DFT results

With r2SCAN meta-GGA, we obtain for an O atom (bonded to 1 In and 2 Ga; 2.98 Å from the defect) at an O vacancy holding one H (charge +1; as H on metal; the missing O was bonded to 4 Ga; nearest metals Ga at 1.9 Å, Ga at 2.1 Å, Ga at 2.5 Å, Ga at 2.7 Å and Ga at 3.0 Å) in a-InGaO (In:Ga = 1:5) (remark: not checked against measurements; a learned potential made the glass; the structure isn't a minimum in HSE06; includes a lasting rearrangement of the glass; without the cell's charged background, about 0.2 eV higher per unit of positive charge; with the core hole its sign may differ) an initial-state O 1s binding-energy shift (relative to its element's mean in the defect-free film) of 0.17 eV and an initial-state O 1s binding-energy shift (relative to the same atom without the defect) of -0.10 eV.